Calculated properties

MgBr₂ on GaSe (antiparallel heterobilayer, AbbA BaC stacking), site letters run upward, cations lowercase and anions uppercase, layers constrained to equal in-plane lattice constants
functional: rev-vdW-DF2
remark: not checked against measurements
electrostatic potential difference (vacuum above minus vacuum below): 103.3 mV
rigid-layer shear mode frequency: 12.9 cm⁻¹
rigid-layer LBM frequency: 27.8 cm⁻¹

Pt (space group Fm-3m), in shear on (110) along [1-10], other stresses relaxed
functional: DFT (r2SCAN)
remark: this method missed its lab check; a lower, probably false magnetic state was set aside; sensitive to the electronic smearing; in r2SCAN an instability sets in before the peak
ideal shear strength (first maximum of the true stress): 4.04 GPa
ratio of ideal shear strength to shear modulus: 0.094